DFT results

We ran r²SCAN+rVV10 on NiZr2S4 (Cm) and found that its magnetic moment is 0.0 μB per atom.
When cubic Pt-In compound PtIn (#198) is calculated with r²SCAN, the magnetic moment is 0.0 μB per atom.
When orthorhombic LaVON2 (#63) is calculated with PBE, the magnetic moment is 0.0 μB per atom.
We ran HSEsol on tetragonal lithium barium telluride (Li2BaTe2) (#139) and found that its magnetic moment is 0.0 μB per atom.
We ran r²SCAN on Ca3C2O5(SO4)2 (P2) and found that its magnetic moment is 0.0 μB per atom.
When orthorhombic CaHfO2(OH)2 (#18) is calculated with r²SCAN+rVV10, the magnetic moment is 0.0 μB per atom.
When rhombohedral Ni(SH)2 (#148) is calculated with r²SCAN, the magnetic moment is 0.0 μB per atom.
When monoclinic La-Ir-Au compound La2IrAu (#11) is calculated with r²SCAN, the magnetic moment is 0.0 μB per atom.
When tetragonal Cs9Mn2Te4Cl5 (#139) is calculated with r²SCAN+rVV10, the magnetic moment is 0.0 μB per atom.
When monoclinic Cu4O4F (#15) is calculated with r²SCAN, the magnetic moment is 0.0 μB per atom.
When rhombohedral TlAsS2 (#166) is calculated with PBE, the magnetic moment is 0.0 μB per atom.
When tetragonal Rh-Tl compound RhTl2 (#140) is calculated with r²SCAN, the magnetic moment is 0.0 μB per atom.